Simulation summary

Formula  Case  Theory  Remark  Result
the reaction SiH4* → SiH3* + H* on Si-terminated C54-TiSi2(111) precovered with 10.3 CH3 per nm²  1.36 nm² cell  optB88-vdW//rev-vdW-DF2  the same calculation in rev-vdW-DF2 missed its lab check on clean surfaces' barriers; the layer has a lower arrangement that the search missed; the surface itself rearranges; may include a further rebuilding of the surface  transition-state energy relative to the gas-phase reactant 0.69 eV
reaction Ni(CH2CHCH2)(Cp)* → Ni(cyclo[CCHCHCHCH])(CH2CHCH2)* + H* on Al/Ni-terminated NiAl(110) precovered with 10.7 H per nm²  slab cell with a surface area of 0.94 nm²  RPBE//rev-vdW-DF2  -  transition-state energy relative to the gas-phase reactant 1.75 eV; TS energy shift, covered minus clean surface, gas-referenced 0.25 eV
dissociation of adsorbed SiCl$_{4}$ into adsorbed SiCl$_{3}$ and Cl on O-covered, Si-terminated tetragonal WSi$_{2}$(112) (2.4 O nm⁻²)  slab cell with a surface area of 1.24 nm²  optB88-vdW//rev-vdW-DF2  the same calculation in rev-vdW-DF2 missed its lab check on clean surfaces' barriers; the layer has a lower arrangement that the search missed; counts from the reactant's rearranged layer; the top may be too high, as its layer is in a higher form than the reactant's  transition-state energy relative to the gas-phase reactant 0.42 eV
reaction Ti(N(CH3)2)2Cl2* → Ti(CH3NCH2)(N(CH3)2)Cl2* + H* on Al-terminated γ-TiAl(110) precovered with 6.6 H per nm²  slab cell with a surface area of 1.37 nm²  optB88-vdW//rev-vdW-DF2  the same calculation in rev-vdW-DF2 missed its lab check on clean surfaces' barriers; the layer has a lower arrangement that the search missed; counts from the reactant's rearranged layer; the top may be too high, as its layer is in a higher form than the reactant's  transition-state energy relative to the gas-phase reactant -1.01 eV; TS energy shift, covered minus clean surface, gas-referenced -0.03 eV
the reaction CH3OH* → CH3O* + H* on Mo(110) precovered with 2.3 acac per nm²  1.75 nm² cell, acac: acetylacetonate  rev-vdW-DF2  this method missed its lab check on clean surfaces' barriers; the layer has a lower arrangement that the search missed; the barrier may be too high, as the path starts above the reactants' lowest state; any barrier to entering the layer is left out  transition-state energy relative to the gas-phase reactant -0.30 eV
the reaction HBr* → Br* + H* on Al-terminated Al3Ti(110) precovered with 8.6 Br per nm²  1.4 nm² cell  RPBE//rev-vdW-DF2  the layer has a lower arrangement that the search missed; the surface itself rearranges; counts from the reactant's rearranged layer; may include a further rebuilding of the surface  transition-state energy relative to the gas-phase reactant 1.56 eV; TS energy shift, covered minus clean surface, gas-referenced 1.41 eV
RhCl3* → RhCl2* + Cl* on Rh(111) already carrying 9.9 × 10¹⁴ Si adatoms/cm²  1.01 nm² of surface per periodic cell  rev-vdW-DF2  this method missed its lab check on clean surfaces' barriers  transition-state energy relative to the gas-phase reactant -6.32 eV
cleavage of NiCl$_{2}$* into NiCl* + Cl* on a δ-Ni$_{2}$Si(100) slab (cell axes b < a < c) terminated by Ni and pre-covered by 9.6 O per nm²  slab cell with a surface area of 1.05 nm²  RPBE//rev-vdW-DF2  the layer has a lower arrangement that the search missed; the barrier may be too high, as the path starts above the reactants' lowest state; the surface itself rearranges; the layer rearranges into a higher form than its reference, and a lower one may exist; may include a further rebuilding of the surface; the saddle is mainly another motion than the bond's breaking  transition-state energy relative to the gas-phase reactant -1.33 eV; TS energy shift, covered minus clean surface, gas-referenced 1.19 eV
the reaction Ni(CH2CHCH2)2* → Ni(CH2CHCH2)* + CH2CHCH2* on Ni/Si-terminated NiSi(111) precovered with 7.8 Ni per nm²  1.16 nm² cell  optB88-vdW//rev-vdW-DF2  the same calculation in rev-vdW-DF2 missed its lab check on clean surfaces' barriers; the barrier may be far too high, as the path may not begin at the reactant's lowest pose  transition-state energy relative to the gas-phase reactant -3.39 eV
reaction Ir(EtCp)(chd)* → Ir(cyclo[CH2CHCHCHCHCH])(EtCp)* + H* on Ir(111) precovered with 5.6 NH per nm²  1.61 nm² cell, chd: 1,3-cyclohexadiene  r2SCAN+rVV10//rev-vdW-DF2  the same calculation in rev-vdW-DF2 missed its lab check on clean surfaces' barriers; counts from the reactant's rearranged layer; the search may have missed a lower arrangement of the layer; any barrier to entering the layer is left out  transition-state energy relative to the gas-phase reactant 0.04 eV
reaction Ru(PhEt)(chd)* → Ru(chd)* + PhEt* on Ru(0001) precovered with 7.5 O per nm²  1.59 nm² cell, PhEt: ethylbenzene, chd: 1,3-cyclohexadiene  rev-vdW-DF2  this method missed its lab check on clean surfaces' barriers; any barrier to entering the layer is left out  transition-state energy relative to the gas-phase reactant 0.12 eV
the reaction Si3H8* → SiH3SiHSiH3* + H* on Si-terminated TaSi2(10-12) precovered with 3.9 N(CH3)2 per nm²  1.53 nm² cell  optB88-vdW//rev-vdW-DF2  the same calculation in rev-vdW-DF2 missed its lab check on clean surfaces' barriers; the saddle has no imaginary mode on a rigid slab; the layer rearranges into a higher form than its reference, and a lower one may exist; the saddle is mainly another motion than the bond's breaking  transition-state energy relative to the gas-phase reactant 0.57 eV
the reaction Cu(hfac)2* → Cu(CF3C(O)CC(CF3)O)(hfac)* + H* on Al-terminated θ-CuAl2(001) precovered with 1.6 CH3CH(CH2)CH3 per nm²  1.83 nm² cell, hfac: hexafluoroacetylacetonate  RPBE//rev-vdW-DF2  the layer has a lower arrangement that the search missed; the surface itself rearranges; the layer rearranges into a lower form than its reference  transition-state energy relative to the gas-phase reactant 0.18 eV; TS energy shift, covered minus clean surface, gas-referenced 1.13 eV
Si$_{2}$H$_{6}$(ads) → SiH$_{3}$SiH$_{2}$(ads) + H(ads) on Si-terminated NiSi$_{2}$(111), CH$_{2}$CHCH$_{2}$-precovered at 5.2 nm⁻²  slab cell with a surface area of 1.15 nm²  rev-vdW-DF2  this method missed its lab check on clean surfaces' barriers; the layer has a lower arrangement that the search missed; the surface itself rearranges; counts from the reactant's rearranged layer; the search may have missed a lower arrangement of the layer  transition-state energy relative to the gas-phase reactant 1.19 eV; TS energy shift, covered minus clean surface, gas-referenced 1.00 eV
reaction Co(acac)3* → Co(acac)2* + acac* on Si-terminated CoSi2(111) precovered with 5.4 Cl per nm²  1.49 nm² cell, acac: acetylacetonate  RPBE//rev-vdW-DF2  the barrier may be far too high, as the path may not begin at the reactant's lowest pose; a lower path may have been missed; DFT didn't follow the whole path  transition-state energy relative to the gas-phase reactant 2.38 eV
chlorine transfer from SiBr$_{2}$Cl$_{2}$* to the Sc/Si-terminated ScSi(010) surface (c < a < b axis convention) to give SiBr$_{2}$Cl* and Cl*  -  rev-vdW-DF2  this method missed its lab check; it probably has a faster way to split; only an estimate, as no saddle converged; a reactant or product has no intact minimum  transition-state energy relative to the gas-phase reactant -0.51 eV
reaction HF* → F* + H* on Si-terminated MnP-type RhSi(011) (axes b < a < c) precovered with 10.1 F per nm²  slab cell with a surface area of 1.58 nm²  rev-vdW-DF2  this method missed its lab check on clean surfaces' barriers; the layer has a lower arrangement that the search missed; the surface itself rearranges; counts from the reactant's rearranged layer; the top may be too high, as its layer is in a higher form than the reactant's; may include a further rebuilding of the surface; any barrier to entering the layer is left out  transition-state energy relative to the gas-phase reactant 0.11 eV
SiH$_{3}$CH$_{3}$* → SiH$_{2}$CH$_{3}$* + H* on the Si-terminated tetragonal MoSi$_{2}$(112) surface with 1.8 C$_{6}$H$_{6}$/nm² preadsorbed  slab cell with a surface area of 1.65 nm²  r2SCAN+rVV10//rev-vdW-DF2  the same calculation in rev-vdW-DF2 missed its lab check on clean surfaces' barriers; any barrier to entering the layer is left out  transition-state energy relative to the gas-phase reactant 0.17 eV
surface reaction SiHCl$_{3}$(ads) → SiHCl$_{2}$(ads) + Cl(ads) on Co/Si-terminated CoSi(100) initially covered with CH$_{2}$CHCH$_{2}$ at 3.4 per nm²  slab cell with a surface area of 1.17 nm²  RPBE//rev-vdW-DF2  the barrier may be too high, as the path starts above the reactants' lowest state; the layer rearranges into a higher form than its reference, and a lower one may exist; the barrier may be too low, as DFT didn't follow the whole path  transition-state energy relative to the gas-phase reactant 1.84 eV; TS energy shift, covered minus clean surface, gas-referenced 1.72 eV
surface step AlH(CH$_{3}$)$_{2}$(ads) → AlH(CH$_{3}$)(ads) + CH$_{3}$(ads) on Al/Ir-terminated IrAl(110) with a preadsorbed CH$_{3}$ coverage of 7.8 nm⁻²  slab cell with a surface area of 1.02 nm²  RPBE//rev-vdW-DF2  the saddle has no imaginary mode on a rigid slab; the surface itself rearranges; the layer rearranges into a higher form than its reference, and a lower one may exist; any barrier to entering the layer is left out  transition-state energy relative to the gas-phase reactant 2.78 eV
reaction Ru(chd)(CO)3* → Ru(CO)3* + chd* on Al-terminated RuAl(100) precovered with 14.9 Al per nm²  1.61 nm² cell, chd: 1,3-cyclohexadiene  rev-vdW-DF2  this method missed its lab check on clean surfaces' barriers; the layer is metastable; DFT didn't follow the whole path  transition-state energy relative to the gas-phase reactant -0.64 eV